Computed values

According to HSE, Zn3P2S8 (P-4n2) has a high-frequency dielectric constant of 4.94, a refractive index of 2.22, a Δn of 0.029, a sub-bandgap reflectance of 0.144 and an electronic polarisability of 37.8 Å³ per formula unit.
At the r²SCAN level, CaBiRuO6 (P-31c) (for T = 600 K) shows a lattice thermal conductivity of 2.6 W/(m·K), a lattice thermal conductivity without isotope scattering of 2.6 W/(m·K), a κL at 100 nm grain size of 2.1 W/(m·K), a lattice contribution to the thermal diffusivity of 0.93 mm²/s, a constant-volume volumetric heat capacity ρc_v of 2.82 MJ/(m³ K) and a heat-capacity-weighted anharmonic linewidth-to-frequency ratio in percent of 3.6.
At the r²SCAN level, PbC4NH5S2 (P-1) shows a high-frequency dielectric constant of 4.53, an ε_ionic of 4.55, a refractive index of 2.13, a Δn of 0.477, a sub-bandgap reflectance of 0.130 and an electronic polarisability of 22.1 Å³ per formula unit.
According to r²SCAN+rVV10, BaCaSiS4 (P2_1/m) (remark: has imaginary modes; without LO-TO splitting) has a highest optical phonon frequency at Γ of 564 1/cm.
According to r²SCAN+SOC, Ca3Al2Si2 (Immm) (remark: The undoped crystal's own electrons and holes change the coefficient by 10 μV/K or more up to 10²¹ per cm³ at 300 K, up to 10²¹ at 600 K and up to 10²¹ at 900 K, and the second set's often at heavier doping and lower temperature too. Those values, of which some even have their sign reversed, hang on the overlap, and on giving electrons and holes the same relaxation time. r2SCAN can close a real gap. HSE06 gives these bands no gap) has an intrinsic electrical conductivity in the c direction divided by the relaxation time at 300 K of 18 ×10¹⁸ per Ω m s, an intrinsic electrical conductivity in the c direction divided by the relaxation time at 600 K of 18 ×10¹⁸ per Ω m s and an intrinsic electrical conductivity in the c direction divided by the relaxation time at 900 K of 18 ×10¹⁸ per Ω m s.
According to r²SCAN, AgZnRhF6 (P-31c) (for T = 300 K) has a median speed of the phonons responsible for heat conduction along the easiest heat-flow direction of 1.4 km/s and a median lifetime of the phonons responsible for heat conduction along the easiest heat-flow direction of 4.0 ps.
According to r²SCAN, alpha-iron tetraphosphide (P2_1/c) (for T = 600 K) has a lattice thermal conductivity along the a axis of 17 W/(m·K), a phonon thermal conductivity along b of 14 W/(m·K) and a κL along c of 16 W/(m·K).
According to r²SCAN, Bi3NF6 (Pbcm) has a dNN(Bi–F) of 2.23 Å and a dNN(Bi–N) of 2.24 Å.